Computed values

Task: estimate the AMSET without the carriers' screening of phonons (r2SCAN's bands fitted to HSE06's, with spin-orbit coupling) result for Mg3SeS2 [Cc].
Answer: fraction of hole scattering due to polar phonons in the pure crystal at 900 K 84 %, AMSET peak σS² along the most favorable axis divided by σS² along the least favorable axis at equal p-type doping and 900 K 1.7, p-type PF_max (AMSET, best axis, 900 K) 4.4 μW/(cm K²), AMSET electrical conductivity at 900 K for a hole concentration of 10¹⁹ cm⁻³ 1 S/cm and hole mobility at p = 10¹⁹ cm⁻³ and 900 K (AMSET) 1 cm2/V·s